We ran LAK on r2SCAN geometries on an In atom (bonded to 5 O at 2.02 to 2.23 Å) in a-InGaZnO4 (cooling rate 270 K/ps) (defect-free, quenched sample 4) (remark: such values missed their lab check, which had only other elements; a learned potential made the glass; the sign means little, as η is near 1) and found that its C_Q(¹¹⁵In) is -195 MHz.